Computed values

Formula	Symmetry	Theory	Result
Nb6Sn5	No. 71	r2SCAN meta-GGA	net magnetization 0.00 μ_B/atom
CdZnS2	P-4m2	HSE06 hybrid DFT	mean atomic volume 22.6 Å³/atom
SrPd5	P6/mmm	r2SCAN+rVV10	modulus of rigidity (G) 53 GPa; Young's modulus (Y) 140 GPa
(331) Ta2NbOs surface	No. 225	r2SCAN meta-GGA	E_surf 3.08 J/m²